First-principles data

Formula; Case; Theory; Remark; Shortest N(adsorbate)-Hf(surface) bond length [Å]; Shortest O(adsorbate)-Hf(surface) bond length [Å]; Shortest Si(adsorbate)-O(surface) bond length [Å]; Shortest H···O hydrogen-bond distance (surface O-H donor) [Å]; Largest Si-O bond length change upon adsorption [Å]; Largest Si-C bond length change upon adsorption [Å]
(3-aminopropyl)triethoxysilane adsorbed on hydroxylated monoclinic HfO2(-111), with 2.3 terminal OH and 2.3 bridging OH per nm²; coverage 0.76 per nm², intact; r2SCAN+rVV10; "partly dissociated, with a bond stretched by over 18%; a bond of the surface opens"; 2.35; 2.07; 1.69; 1.87; 0.306; 0.073